Calculated properties

Within DFT (r2SCAN), NbBeB (P-6m2, #187) is found to have a formation energy of -0.71 eV per atom. FePdF5 (C2/c, #15) was studied in r²SCAN+U, where its formation energy equals -2.07 eV per atom.